Calculated properties

At the r²SCAN+rVV10 level, the band of the bend of OH bonded to Si (mixed with the motion of the slab's own bonds; Si-O stretch of OH bonded to Si; 2 modes per cell) at the reacting site before the step O-HfCl3* + H2O → O-HfCl2(OH)* + HCl (earlier: HfCl4 binds at O-H and loses Cl as HCl) on α-cristobalite SiO2(101) slab bearing 4.9 single silanols (≡Si-OH) per square nanometer of surface (in-plane cell area of 1.6 nm²) (remark: less sure, as it couples to atoms that were held) shows a contribution of the assigned motion to the band of 65 %.